DFT results

Calculations on FrAgMgS2 [Cmme] with r²SCAN+rVV10 yield a conduction-band effective mass along b of 0.42 mₑ, a conduction-band effective mass along a of 0.44 mₑ and an electron m* (∥ c) of 0.63 mₑ.